Calculations on Rb₂CuVCl₆ (#164) with r2SCAN+U+rVV10 yield an electron effective mass of 1.60 m_e.
Calculations on BaMo2(PO4)3 (R-3c) with r2SCAN+U yield a log-log slope of magnetic moment versus volume of 0.24 and a hydrostatic bulk modulus of 123 GPa.
With r2SCAN+rVV10, we obtain for the 237Np Mössbauer spectrum of Tl₃Cd₂NpSe₆ (#12) a Np Mössbauer shift δ (w.r.t. NpAl₂) of -11 mm/s.
With r2SCAN meta-GGA, we obtain for Sc2MnCuC (P4/mmm) a mean atomic volume of 16 Å³/atom.